Calculated properties

When the (11-20) surface of InGaAsSb [R3m] (4.4 Å film) is calculated with DFT (LDA), the ionization energy is 5.1 eV. When a neutral N interstitial in PdGa5 [I4/mcm] (24-atom cell, Pd-rich) is calculated with DFT-PBEsol, the formation energy is 0.6 eV.